Calculated properties

[DFT-HSE06] Ba3LaCu4 intermetallic in P4/mmm, tetragonal: calculated energy gap = 0.00 eV
[DFT-HSE06] CuFeBi intermetallic in P4/nmm, tetragonal: calculated energy gap = 0.00 eV